substitutional Hf at a site 4.4 Å below the W(110) surface was studied in rev-vdW-DF2, where its vertical position of Hf above the clean surface's outermost atoms equals -4.41 Å, its Hf off-centering distance equals 0.01 Å, its distance between Hf and the closest W atom equals 2.78 Å, its Bader charge on Hf equals 1.11 e and its maximum host-atom displacement Δr_max equals 0.05 Å. Within rev-vdW-DF2, Hf in place of one Ir atom 0.6 Å below the Si-terminated IrSi(011) surface (axes b < a < c, Hf relaxes off the site) is found to have a vertical position of Hf above the clean surface's outermost atoms of 0.22 Å, a Hf off-centering distance of 0.85 Å, a distance between Hf and the closest Ir atom of 2.61 Å, a distance between Hf and the closest Si atom of 2.66 Å, a Bader charge on Hf of 1.46 e and a maximum host-atom displacement Δr_max of 0.28 Å. Hf substituting for one Si atom 4.2 Å beneath the Ru/Si-terminated (110) surface of CsCl-type RuSi was studied in rev-vdW-DF2, where its vertical position of Hf above the clean surface's outermost atoms equals -4.17 Å, its Hf off-centering distance equals 0.05 Å, its distance between Hf and the closest Ru atom equals 2.60 Å, its distance between Hf and the closest Si atom equals 2.93 Å, its Bader charge on Hf equals 1.45 e and its maximum host-atom displacement Δr_max equals 0.16 Å. Within rev-vdW-DF2, one Hf-for-Al substitution 2.3 Å deep in θ-CuAl2(001) with Al termination is found to have a vertical position of Hf above the clean surface's outermost atoms of -2.21 Å, a Hf off-centering distance of 0.12 Å, a distance between Hf and the closest Cu atom of 2.67 Å, a distance between Hf and the closest Al atom of 2.85 Å, a Bader charge on Hf of 1.06 e and a maximum host-atom displacement Δr_max of 0.28 Å.